According to GGA-PBEsol, randomly distributed substitutional Ti on Si sites in orthorhombic TiSi₂ (#63) (3.0 per 100 lattice sites, or 5% of the Si sites) has a density of 4.17 g/cm³ and a volume change from the perfect crystal with as many sites (uncertain by 0.5 points or more) of 0.8 %.
At the r2SCAN+rVV10 level, iron-doped tetragonal HfO₂ (space group P42/nmc) with Fe on 18.8% of its cation sites and compensating vacancies on 4.69% of its O sites (stress-free, one quasi-random Hf26Fe6O61 cell) (remark: the tetragonal cell is distorted, and is tetragonal only on average) shows a mean Born effective charge of Fe of 3.55 e, a mean Born effective charge of Hf of 5.24 e and a mean Born effective charge of O of -2.58 e.
At the optB88-vdW//rev-vdW-DF2 level, the reaction CH3C(C)CHC(C)CH3* → CH3C(C)CH* + CH3CC* on Ru(0001) (remark: not checked against measurements) shows a reaction energy (each species adsorbed separately) of 0.57 eV.
According to optB88-vdW//rev-vdW-DF2, AlH(CH2CHCH2) adsorbed on Al/Co-terminated CoAl(110) (remark: the same calculation in rev-vdW-DF2 missed its lab check) has a formation energy (against Al(s), CH4(g) and H2(g)) of 1.12 eV.
According to GGA-PBEsol, hexagonal TaN (#187) (WC-type structure, in shear on (11-22) along [-1-123], other stresses relaxed) (remark: the same calculation in r2SCAN missed its lab check) has an ideal shear strength (first peak of the true stress) of 73.3 GPa.
At the r2SCAN+rVV10 level, a free-standing (111) film of 5 cation layers cut from polar orthorhombic (Pca21) ZrO2 (polar axis c, with 1 × (O replaced by 2 F) on each face per 46 Å² cell) (remark: not checked against measurements; it may have no barrier to the lower form; only metastable) shows a mean bond length of O bound to 4 cations (at the polarization's positive face) of 2.18 Å and a mean Bader charge of O bound to 4 cations (at the polarization's positive face) of -1.35 e.
According to ωB97M-V//ωB97X-D3(BJ), the reaction Hf(GeH₃)Cl₃(g) → HfCl₃(g) + GeH₃(g) (remark: not checked against measurements) has a bond dissociation energy at 0 K of 2.62 eV.
At the transition-state theory on r2SCAN+rVV10 level, (dimethylamino)trimethylsilane adsorbed on amorphous Si₂N₂O (1.7 NH₂/nm², 3.4 OH/nm², 3.4 NH/nm²) (1.18 nm² cell) (remark: not checked against measurements; one patch of a glass that a learned potential made; the slab has a lower form) shows a Arrhenius activation energy of molecular desorption (250 °C) of 0.70 eV, a log10 of the prefactor of molecular desorption in s⁻¹ (250 °C) of 18.1, a log10 of the rate constant of molecular desorption in s⁻¹ (150 °C) of 9.7, a log10 of the rate constant of molecular desorption in s⁻¹ (250 °C) of 11.3, a log10 of the rate constant of molecular desorption in s⁻¹ (350 °C) of 12.4 and a log10 of the rate constant of molecular desorption in s⁻¹ (450 °C) of 13.1.
At the HSE06-D3(BJ)//r2SCAN+rVV10 level, the reaction Ga(HCOO)3* → Ga vacancy + Ga(HCOO)3(g) at a top Ga atom (originally bonded to 3 F and 2 O) on fluorinated β-Ga₂O₃ (010) surface with an F coverage of 11.6 nm⁻² (1.37 nm² cell) (remark: not checked against measurements; a state may be metastable; the surface is metastable, as it has a lower form) shows a desorption energy of the etch product of 5.15 eV.
According to PBEsol on HSE06 geometries, a defect pair of a substitutional N atom and a substitutional Al atom in Si (charge -1, spin 1/2, about Cs symmetry, nucleus: Si with 4 Si at 2.35 to 2.36 Å, 3.75 Å from the atom with the most spin, mean of 2 alike) (remark: the isotropic part lacks core polarization) has an isotropic ²⁹Si hyperfine coupling a of -29.5 MHz and an axial ²⁹Si hyperfine coupling b (A∥ = a + 2b) of -3.67 MHz.
According to HISS, an interstitial H2O (molecular or as 2 OH) in low-density amorphous InGaZnO₄ (ρ = 4.75 g/cm³) (at a site beside a void where it rests at charge 0 as two hydroxyls, with O bonded to Zn at 2.03 Å, Zn at 2.07 Å, In at 2.20 Å, and O bonded to Zn at 1.95 Å, In at 2.19 Å, Fermi level at the conduction band minimum, against water vapour) (remark: a learned potential made the glass; not checked against measurements, and a related check on crystals missed; without dispersion; one site in one model; includes a lasting rearrangement of the glass) has a formation energy (charge 0) of -1.46 eV.
According to r²SCAN, hexagonal SnNb₃S₆ (#193) has a lattice constant a of 5.825 Å and a lattice constant c of 14.491 Å.
According to r2SCAN on r2SCAN+rVV10 geometries, a free-standing (111) slab of polar orthorhombic (Pca21) Hf₀.₅Zr₀.₅O₂ with 3 cation layers (polar axis c, Hf and Zr in alternate planes, with 4 H2O taken up on each face and 1 × (H⁺ taken off on the positive face and H⁺ added on the negative face) per 45 Å² cell) (remark: not checked against measurements; some molecules are loosely bound and turn easily; sensitive to the arrangement of H) has a vacuum level at the polarization's positive face minus that at its negative face of 0.85 eV.
At the r2SCAN on r2SCAN+rVV10 geometries level, a Cl atom (bonded to Ge; Cl-Ge 2.19 Å; one of 2 alike) of intact adsorbed GeCl4 on β-Si₃N₄(0001) surface with 6.0 NH₂ and 6.0 NH groups per nm² (coverage 0.67 per nm²) (remark: a bond of the surface opens) shows a Bader charge of Cl (ground state) of -0.54 e, a Bader charge of Cl (with the core hole, counting its charge) of 0.10 e and an adsorbate's gain of Bader electrons with the core hole (which overstates the charge transfer) of 0.18.
At the rev-vdW-DF2 level, an ordered monolayer of the carboxylic acid C7H6O2 (R-COOH → RCOO* + ½ H2, R = phenyl) on pristine (110) facet of Mo (3.58 molecules per nm², 1 per cell) (remark: this kind of calculation missed its lab check; such tilts were far too large; a carboxylate has bent over, and binds through its carbon too) shows a tilt of the tails from the surface normal of 38 degrees.
At the HSE06 on r2SCAN geometries level, an O atom (bonded to 1 In, 1 Ga and 1 Zn; 3.04 Å from the defect) at an O vacancy holding one H (charge +1; as H on metal; the missing O was bonded to 2 In, 1 Ga and 1 Zn; nearest metals Zn at 1.9 Å, In at 2.2 Å, Ga at 2.4 Å, In at 2.6 Å and Zn at 3.1 Å) in In-Ga-Zn oxide (amorphous, 2:1:2 metal atomic ratio) (remark: such values missed their lab check; a learned potential made the glass; the sign means little, as η is near 1) shows a quadrupole coupling C_Q of ¹⁷O of 4.35 MHz.
At the CCSD(T)//ωB97X-D3(BJ) level, the dipolar dissociation (DD) channel e + TiH₂F → F⁻ + [TiH₂]⁺ + e (gas phase, rearranged cation) (remark: not checked against measurements) shows a thermochemical threshold energy at 0 K of 10.26 eV.
At the HSE06 on r2SCAN geometries level, an O atom (bonded to 2 Ga and 1 Zn; 3.75 Å from the defect) at an O vacancy holding one H (charge +1; as H on metal; the missing O was bonded to 3 Ga; nearest metals Ga at 1.7 Å, Ga at 1.8 Å, Ga at 2.2 Å, Ga at 3.5 Å and Ga at 3.5 Å) in non-crystalline Ga-Zn oxide of metal composition Ga:Zn = 5:1 (remark: such values missed their lab check; a learned potential made the glass) shows a quadrupole coupling C_Q of ¹⁷O of 5.39 MHz.
According to LC-ωPBE-D3(BJ)/SMD//B3LYP-D4, the aqueous reaction H2O2 + Si(OH)3(AsH2) → H2O + Si(OH)3(OAsH2) (undissociated molecules at 1 mol/L in pure water, no explicit solvent) (remark: checked against only a few measurements) has a Gibbs energy of reaction at 25 °C of -389.8 kJ/mol.
According to harmonic transition-state theory on optB88-vdW//rev-vdW-DF2, the step Si₃H₈* + F* → SiH₃SiH₂SiH₂* + HF* on Mo₃Si(110) with Si termination (remark: the same calculation in rev-vdW-DF2 missed its lab check on barriers; an adsorbate has partly split) has a log10 of the backward rate constant in s⁻¹ (300 °C, per site at unit coverages) of 7.8.
At the r2SCAN + T-matrix and Boltzmann transport level, C-site F in 4H-SiC (4H polytype, hexagonal (h) C site, charge +1, F relaxed off the site, no free-carrier scattering, 1e20 defects/cm³, averaged over directions) (remark: this method missed its lab check on dopants that give free carriers; the defect's scattering is probably a little low) shows a lattice thermal conductivity at 300 K (with only the defect's force-constant change) of 173 W/(m K).
According to r²SCAN, one absorbed water molecule (undissociated or split into a hydroxyl pair) in an amorphous oxide with cation ratio In:Ga:Zn = 5:1:6 (mean over sites beside voids, Fermi level at the conduction band minimum, against water vapour) (remark: a learned potential made the glass; not checked against measurements, and a related check on crystals missed; without dispersion) has a formation energy (charge 0, as two hydroxyls) of -1.17 eV and a formation energy (charge 0, as a whole molecule) of -0.69 eV.
According to LAK on r2SCAN geometries, an O atom (bonded to 3 In and 1 Zn; 3.53 Å from the defect) at interstitial H (charge -1; as a hydroxyl; nearest metals In at 2.5 Å, In at 2.8 Å, In at 2.8 Å, In at 3.1 Å and In at 3.4 Å) in non-crystalline In-Zn oxide of metal composition In:Zn = 2:1 (remark: such values missed their lab check; a learned potential made the glass; metals trap two of the electrons, and in HSE06 such forms are almost never as stable as charge +1; includes a lasting rearrangement of the glass; the sign means little, as η is near 1) has a quadrupole coupling C_Q of ¹⁷O of -1.56 MHz.
At the PBE0-D3(BJ)//ωB97X-D3(BJ) level, gaseous Co(OSi(NH2)3)Cp (remark: a ground state's spin is unsure) shows an energy of the doublet relative to the quartet of 16.9 kJ/mol.